[HSE06 on r2SCAN geometries] rutile GeO2 (P42/mnm) with Ta on 6.25% of the Ge sites (2.2×10²¹ cm⁻³), periodic array of neutral dopants, at the undoped r2SCAN lattice, no spin-orbit coupling (remark: not checked against measurements): mean position of the second-lowest majority-spin-channel Ta-d state in the conduction band with respect to the valence-band top = 6.47 eV, lowest energy of the second-lowest majority-spin Ta d-like level lying in the conduction band, measured from the valence-band maximum = 6.42 eV, highest energy of the second majority-spin Ta d-like level from the bottom in the conduction band above the top of the valence band = 6.50 eV, filling of the second-lowest majority-spin Ta d level in the conduction band = 0.0 %, percentage of the second-lowest majority-spin Ta d level in the conduction band residing on the Ta atom = 79 %